Computed values

According to GFN1-xTB (tight binding), trigonal Zr$_{2}$TiSe$_{6}$ (P-31m) (remark: doubtful: it relaxed to a cell whose proportions differ from the given one's by over 8%; without LO-TO splitting) has a highest zone-center phonon frequency of 231 cm⁻¹.
At the PBEsol+DMFT level, tetragonal Ag$_{4}$Ni$_{5}$ (I4/mmm) shows a largest lasting moment of a d shell in the paramagnet of 0.380 μB, a largest instantaneous moment of a d shell of 1.040 μB and a mass enhancement of the quasiparticles of 2.426.
According to vdW-DF-cx, monoclinic Rb$_{2}$LaInO$_{4}$ (P2/m) has a volume of 17.6 Å³ per atom.
According to r2SCAN+rVV10, trigonal Hf$_{4}$ZrSe$_{8}$Te$_{2}$ (P3m1) (pressure: 4 GPa) has a density of states within about 0.4 eV of the Fermi level of 0.165 states/eV per atom.